Simulation summary

At the r2SCAN meta-GGA level, NbMoS3 (No. 11) shows a net magnetic moment μ of 0.00 μB per atom.

At the vdW-DF3-opt2 level, ZrI2 (No. 62) shows a net magnetic moment μ of 0.00 μB per atom.

At the GGA-PBE level, AcAuHg (No. 187) shows a net magnetic moment μ of 0.00 μB per atom.

At the r2SCAN meta-GGA level, BaNi2Sn (No. 194) shows a net magnetic moment μ of 0.00 μB per atom.

At the r2SCAN meta-GGA level, Th2O2Te (No. 139) shows a net magnetic moment μ of 0.06 μB per atom.

According to r2SCAN+U, LiNi2FeO4 (No. 123) has a net magnetic moment μ of 0.00 μB per atom.

At the r2SCAN meta-GGA level, SrPb(CO3)2 (Pm) shows a net magnetic moment μ of 0.00 μB per atom.

According to r2SCAN meta-GGA, LiAgF4 (No. 55) has a net magnetic moment μ of 0.00 μB per atom.

At the r2SCAN meta-GGA level, Hf3Nb3Sn2B (No. 189) shows a net magnetic moment μ of 0.00 μB per atom.

According to r2SCAN+rVV10, NaScI3 (No. 182) has a net magnetic moment μ of 0.00 μB per atom.

According to r2SCAN+rVV10, ICl (Cmcm) has a net magnetic moment μ of 0.00 μB per atom.

At the r2SCAN+rVV10 level, RbNa2PO4 (No. 121) shows a net magnetic moment μ of 0.00 μB per atom.